compound	symmetry	theory	electron density-of-states effective mass [m0]	conduction band effective density of states Nc at 300 K [cm^-3]	energy offset of the second conduction band from the first [eV]	effective mass of a hole (m*h) [m0]	m*_DOS,h [m0]	effective density of states at the valence band edge at 300 K [cm^-3]
C8H14N4O	P-1, No. 2	r²SCAN+rVV10	10	8.1e+20	0.12	7.8	6.1	3.8e+20